| compound | case | theory | remark | result |
|---|---|---|---|---|
| amorphous In-Ga-Zn oxide (In:Ga:Zn = 2:3:1) | O atom (bonded to 1 In and 2 Ga; 3.77 Å from the defect) at interstitial H (charge -1; as a hydroxyl; nearest metals Zn at 2.4 Å, Ga at 2.6 Å, In at 2.7 Å, In at 2.8 Å and Ga at 3.0 Å) | r2SCAN meta-GGA | such values missed their lab check; a learned potential made the glass; it may ionize in a larger cell; metals trap two of the electrons, and in HSE06 such forms are almost never as stable as charge +1 | ¹⁷O quadrupolar coupling constant C_Q 5.24 MHz; quadrupolar asymmetry 0.27 |
| amorphous oxide of In and Ga in the atomic ratio 1:2 | O atom (bonded to 1 In and 2 Ga; 2.42 Å from the defect) at an O vacancy with one H 4.3 Å away (charge +1; as H on metal; the missing O was bonded to 1 In and 2 Ga; the metals nearest to the vacant site are Ga at 1.9 Å, In at 2.0 Å, Ga at 2.3 Å, In at 2.9 Å and Ga at 3.5 Å) | HSE06 on r2SCAN geometries | such values missed their lab check; a learned potential made the glass | ¹⁷O quadrupolar coupling constant C_Q 6.01 MHz |
| amorphous In-Ga-Zn-O (In:Ga:Zn = 3:2:1) | O atom (bonded to 3 In and 1 Ga; 2.49 Å from the defect) at an O vacancy (charge 0; the missing O was bonded to 2 In, 1 Ga and 1 Zn; nearest metals In at 1.7 Å, Ga at 1.8 Å, Zn at 2.2 Å, In at 2.4 Å and In at 3.4 Å) | LAK on r2SCAN geometries | such values missed their lab check; a learned potential made the glass | ¹⁷O quadrupolar coupling constant C_Q 2.61 MHz |
| amorphous In-Ga-Zn-O (In:Ga:Zn = 5:1:6) | O atom (bonded to 1 In, 1 Ga and 1 Zn; to 1 In, 1 Ga and 2 Zn without the defect; 2.72 Å from the defect) at an O vacancy holding two H (charge 0; as two H on metals; the missing O was bonded to 4 Zn; nearest metals Zn at 1.9 Å, Zn at 1.9 Å, Zn at 1.9 Å, Zn at 2.2 Å and Ga at 3.5 Å) | r2SCAN meta-GGA | such values missed their lab check; a learned potential made the glass | ¹⁷O quadrupolar coupling constant C_Q 4.69 MHz; quadrupolar asymmetry 0.12 |
| amorphous In-Ga-Zn-O (In:Ga:Zn = 2:1:3) | O atom (bonded to 2 In, 1 Ga and 1 Zn; 2.75 Å from the defect) at interstitial H (charge -1; as H on metal; nearest metals In at 1.9 Å, In at 2.5 Å, In at 2.5 Å, Zn at 2.5 Å and Ga at 2.7 Å) | r2SCAN meta-GGA | such values missed their lab check; a learned potential made the glass; usually not the lowest form at this charge | ¹⁷O quadrupolar coupling constant C_Q 2.26 MHz; quadrupolar asymmetry 0.80 |
| amorphous oxide of Ga and Zn in the atomic ratio 2:1 | O atom (bonded to 3 Ga; 3.00 Å from the defect) at an O vacancy (charge 0; the missing O was bonded to 2 Ga and 1 Zn; nearest metals Ga at 1.2 Å, Ga at 1.5 Å, Zn at 2.7 Å, Ga at 3.5 Å and Zn at 3.6 Å) | LAK on r2SCAN geometries | such values missed their lab check; a learned potential made the glass; includes a lasting rearrangement of the glass | ¹⁷O quadrupolar coupling constant C_Q 5.21 MHz |
| InGaZnO$_{4}$ in a low-density amorphous state at 5.24 g/cm³ | O atom (bonded to 1 In and 2 Ga; 3.37 Å from the defect) at interstitial H (charge +1; as a hydroxyl; nearest metals Ga at 2.4 Å, Ga at 2.6 Å, In at 2.8 Å, In at 3.1 Å and Zn at 3.3 Å) | HSE06 on r2SCAN geometries | such values missed their lab check; a learned potential made the glass; includes a lasting rearrangement of the glass | ¹⁷O quadrupolar coupling constant C_Q 5.92 MHz |
| amorphous oxide of In and Ga in the atomic ratio 1:1 | O atom (bonded to 3 In at 2.13 to 2.16 Å), quenched structure 5, no defects | LAK on r2SCAN geometries | such values missed their lab check; a learned potential made the glass | ¹⁷O quadrupolar coupling constant C_Q 2.39 MHz |